Formula, Case, Functional, Remark, Change in the ferromagnetic slab's spin magnetic moment on monolayer formation [μB per molecule]
(111) face of bare nickel, "ordered monolayer of the phosphonic acid C11H25O3P (R-PO(OH)2 → RPO3H* + ½ H2, R = undecyl), 3.21 molecules per nm², 1 per cell", BEEF-vdW on rev-vdW-DF2 geometries, not checked against measurements; uncertain by about 0.2 μB, 0.2
bare Co(0001), "ordered monolayer of the phosphonic acid C18H39O3P (R-PO(OH)2 → RPO3* + H2, R = octadecyl), 3.81 molecules per nm², 1 per cell", optB88-vdW on rev-vdW-DF2 geometries, not checked against measurements; uncertain by about 0.2 μB, 0.1